Calculated properties

Within HSE06 on r²SCAN geometries, an O atom (bonded to 2 Ga and 1 Zn; 2.66 Å from the defect) at an O vacancy (charge 0; the missing O was bonded to 2 Ga and 1 Zn; nearest metals Ga at 1.2 Å, Ga at 1.6 Å, Zn at 2.5 Å, Ga at 3.1 Å and Ga at 3.3 Å) in amorphous Ga-Zn oxide (Ga:Zn = 5:1) (remark: such values missed their lab check; a learned potential made the glass) is found to have a quadrupole coupling C_Q of ¹⁷O of -2.92 MHz.
An O atom (bonded to 1 In and 2 Ga; 2.58 Å from the defect) at interstitial H (charge -1; as a hydroxyl; nearest metals In at 2.4 Å, Ga at 2.5 Å, Ga at 2.7 Å, In at 2.8 Å and In at 2.8 Å) in a-In–Ga–Zn–O with cation ratio In:Ga:Zn = 1:4:1 was studied in HSE06 on r²SCAN geometries (remark: such values missed their lab check; a learned potential made the glass; metals trap two of the electrons, and in HSE06 such forms are almost never as stable as charge +1; includes a lasting rearrangement of the glass), where its quadrupole coupling C_Q of ¹⁷O equals 5.64 MHz.
Within HSE06 on r²SCAN geometries, an O atom (bonded to 3 Ga; 2.89 Å from the defect) at an O vacancy holding one H (charge +1; as H on metal; the missing O was bonded to 2 Ga and 1 Zn; nearest metals Ga at 1.8 Å, Zn at 2.0 Å, Ga at 2.8 Å, Ga at 3.5 Å and Ga at 3.6 Å) in amorphous Ga-Zn mixed oxide with a molar Ga-to-Zn ratio of 1:1 (remark: such values missed their lab check; a learned potential made the glass) is found to have a quadrupole coupling C_Q of ¹⁷O of 5.48 MHz.
Within HSE06 on r²SCAN geometries, an O atom (bonded to 3 Ga; 2.68 Å from the defect) at an O vacancy holding two H (charge +2; as one H on metal and a hydroxyl; the missing O was bonded to 3 Ga; nearest metals Ga at 1.8 Å, Ga at 1.9 Å, Ga at 2.3 Å, Ga at 3.0 Å and Ga at 3.7 Å) in amorphous Ga2O3 (remark: such values missed their lab check; a learned potential made the glass) is found to have a quadrupole coupling C_Q of ¹⁷O of 6.11 MHz.
An O atom (bonded to 2 In and 2 Ga; 3.54 Å from the defect) at interstitial H (charge -1; as H on metal; nearest metals In at 1.8 Å, In at 2.0 Å, In at 2.1 Å, Ga at 3.2 Å and In at 3.5 Å) in amorphous In-Ga mixed oxide with a molar In-to-Ga ratio of 2:1 was studied in HSE06 on r²SCAN geometries (remark: such values missed their lab check; a learned potential made the glass; usually not the lowest form at this charge), where its quadrupole coupling C_Q of ¹⁷O equals 3.30 MHz.
An O atom (bonded to 1 In and 2 Ga; 2.63 Å from the defect) at interstitial H (charge -1; as a hydroxyl; nearest metals Ga at 2.5 Å, Ga at 2.6 Å, In at 2.8 Å, In at 3.0 Å and In at 3.1 Å) in amorphous In-Ga mixed oxide with a molar In-to-Ga ratio of 1:2 was studied in HSE06 on r²SCAN geometries (remark: such values missed their lab check; a learned potential made the glass; metals trap two of the electrons, and in HSE06 such forms are almost never as stable as charge +1; includes a lasting rearrangement of the glass), where its quadrupole coupling C_Q of ¹⁷O equals 5.63 MHz.
Within DFT-r2SCAN, an O atom (bonded to 1 In, 1 Ga and 2 Zn; to 2 In, 1 Ga and 1 Zn without the defect; 3.39 Å from the defect) at an O vacancy (charge 0; the missing O was bonded to 2 In and 2 Zn; nearest metals In at 1.9 Å, In at 1.9 Å, Zn at 2.2 Å, Zn at 2.3 Å and Ga at 3.4 Å) in a-InGaZnO₄ (cooling rate 3 K/ps) (remark: such values missed their lab check; a learned potential made the glass) is found to have a quadrupole coupling C_Q of ¹⁷O of -3.39 MHz and a field-gradient asymmetry η of 0.49.
Within DFT-r2SCAN, an O atom (neighbours Zn at 1.97 Å (which has 4 O), Zn at 1.97 Å (5 O), Zn at 1.98 Å (4 O), Zn at 2.05 Å (5 O); 2.53 Å from the defect) at interstitial H (charge -1; as H on metal; nearest metals Zn at 1.6 Å, Zn at 1.7 Å, Zn at 2.7 Å, Zn at 2.9 Å and Zn at 3.0 Å) in amorphous Ga-Zn mixed oxide with a molar Ga-to-Zn ratio of 1:5 (remark: such values missed their lab check; a learned potential made the glass; usually not the lowest form at this charge; includes a lasting rearrangement of the glass) is found to have a quadrupole coupling C_Q of ¹⁷O of 2.98 MHz and a field-gradient asymmetry η of 0.55.
Within DFT-r2SCAN, an O atom (bonded to 4 Zn; 3.04 Å from the defect) at an O vacancy (charge 0; the missing O was bonded to 2 In and 2 Zn; nearest metals Zn at 1.7 Å, In at 1.9 Å, In at 2.3 Å, Zn at 2.3 Å and Zn at 2.9 Å) in amorphous In-Zn mixed oxide with a molar In-to-Zn ratio of 1:5 (remark: such values missed their lab check; a learned potential made the glass; it may ionize in a larger cell) is found to have a quadrupole coupling C_Q of ¹⁷O of 5.28 MHz and a field-gradient asymmetry η of 0.33.
Within DFT-r2SCAN, an O atom (bonded to 3 In and 1 Ga; 2.78 Å from the defect) at an O vacancy holding one H (charge +1; as H on metal; the missing O was bonded to 3 In; nearest metals In at 2.2 Å, In at 2.5 Å, In at 2.6 Å, In at 2.8 Å and Ga at 3.0 Å) in amorphous In-Ga mixed oxide with a molar In-to-Ga ratio of 3:1 (remark: such values missed their lab check; a learned potential made the glass) is found to have a quadrupole coupling C_Q of ¹⁷O of 2.62 MHz and a field-gradient asymmetry η of 0.66.
Within LAK on r²SCAN geometries, an O atom (bonded to 2 In and 2 Zn; 2.99 Å from the defect) at an O vacancy holding one H (charge +1; as H on metal; the missing O was bonded to 2 Ga and 1 Zn; nearest metals Ga at 1.7 Å, Zn at 2.2 Å, Ga at 2.9 Å, Ga at 3.0 Å and Zn at 3.3 Å) in a-In–Ga–Zn–O with cation ratio In:Ga:Zn = 1:2:1 (remark: such values missed their lab check; a learned potential made the glass; includes a lasting rearrangement of the glass; the sign means little, as η is near 1) is found to have a quadrupole coupling C_Q of ¹⁷O of 1.61 MHz.
Within HSE06 on r²SCAN geometries, an O atom (bonded to 2 Ga and 1 Zn; 2.45 Å from the defect) at an O vacancy with one H 3.0 Å away (charge -1; as H on metal; the missing O was bonded to 2 Ga and 2 Zn; the metals nearest to the vacant site are Ga at 1.1 Å, Ga at 1.7 Å, Zn at 2.5 Å, Ga at 3.2 Å and Zn at 3.4 Å) in amorphous Ga-Zn oxide (Ga:Zn = 2:1) (remark: such values missed their lab check; a learned potential made the glass; metals trap two of the electrons; includes a lasting rearrangement of the glass) is found to have a quadrupole coupling C_Q of ¹⁷O of 5.12 MHz.
Within DFT-r2SCAN, an O atom (bonded to 2 In and 1 Ga; 3.18 Å from the defect) at an O vacancy holding one H (charge +1; as H on metal; the missing O was bonded to 1 In and 2 Ga; nearest metals Ga at 2.0 Å, In at 2.1 Å, Ga at 3.0 Å, Ga at 3.1 Å and Ga at 3.6 Å) in amorphous In-Ga oxide (In:Ga = 1:5) (remark: such values missed their lab check; a learned potential made the glass) is found to have a quadrupole coupling C_Q of ¹⁷O of -3.80 MHz and a field-gradient asymmetry η of 0.29.
An O atom (bonded to 4 In at 2.11 to 2.47 Å) in a-In–Ga–Zn–O with cation ratio In:Ga:Zn = 2:1:3 (non-defective cell, melt-quench realization 6) was studied in LAK on r²SCAN geometries (remark: such values missed their lab check; a learned potential made the glass; the sign means little, as η is near 1), where its quadrupole coupling C_Q of ¹⁷O equals -1.44 MHz.
An O atom (bonded to 3 In and 1 Ga; 3.33 Å from the defect) at an O vacancy holding two H (charge +2; as one H on metal and a hydroxyl; the missing O was bonded to 3 In and 1 Ga; nearest metals In at 2.0 Å, In at 2.2 Å, Ga at 2.4 Å, In at 2.8 Å and In at 3.8 Å) in amorphous In-Ga mixed oxide with a molar In-to-Ga ratio of 1:1 was studied in DFT-r2SCAN (remark: such values missed their lab check; a learned potential made the glass), where its quadrupole coupling C_Q of ¹⁷O equals -2.36 MHz and its field-gradient asymmetry η equals 0.81.
An O atom (bonded to 1 Ga and 2 Zn; 3.31 Å from the defect) at an O vacancy holding one H (charge +1; as H on metal; the missing O was bonded to 1 Ga and 2 Zn; nearest metals Ga at 1.8 Å, Zn at 1.9 Å, Zn at 2.6 Å, Zn at 3.4 Å and Ga at 3.4 Å) in amorphous Ga-Zn mixed oxide with a molar Ga-to-Zn ratio of 1:2 was studied in DFT-r2SCAN (remark: such values missed their lab check; a learned potential made the glass), where its quadrupole coupling C_Q of ¹⁷O equals 4.90 MHz and its field-gradient asymmetry η equals 0.25.